Calculated properties

alpha-aluminum(III) oxide, C_Al, net magnetization 0 μB (q = +1), 1 μB (q = 0)
functional: DD-r2SCAN
remark: such values missed their lab check
E_em for electron capture at q = +1 (vertical, if radiative): 2.46 eV
E_abs for electron photoemission to the conduction band from q = 0 (vertical): 6.81 eV
vertical luminescence energy for valence-band hole capture, initial defect charge 0: 3.34 eV
vertical photoionisation energy for hole release from charge state +1: 7.69 eV

baddeleyite-type hafnium(IV) oxide, W_i, net magnetization 1 μB (q = +3), 0 μB (q = +2)
functional: DD-r2SCAN
remark: such values missed their lab check
E_em for electron capture at q = +3 (vertical, if radiative): 2.02 eV
E_abs for electron photoemission to the conduction band from q = +2 (vertical): 3.80 eV

gallium monoarsenide (GaAs), Zr_Ga, net magnetization 0 μB (q = +1), 1 μB (q = 0)
functional: HSE06 hybrid DFT
remark: such energies were too low in their lab check
E_em for electron capture at q = +1 (vertical, if radiative): 0.23 eV
E_abs for electron photoemission to the conduction band from q = 0 (vertical): 0.41 eV
vertical luminescence energy for valence-band hole capture, initial defect charge 0: 0.94 eV
vertical photoionisation energy for hole release from charge state +1: 1.12 eV

4H-carborundum, V_Si–B_C complex, hk configuration, C(h) and Si(k) sites, total magnetic moment 1 μ_B for q = -2 and 0 μ_B for q = -3
functional: HISS
remark: the same atoms are lower as another defect; such values missed their lab check
E_em for electron capture at q = -2 (vertical, if radiative): 0.25 eV
E_abs for electron photoemission to the conduction band from q = -3 (vertical): 1.08 eV
vertical luminescence energy for valence-band hole capture, initial defect charge -3: 2.60 eV
vertical photoionisation energy for hole release from charge state -2: 3.43 eV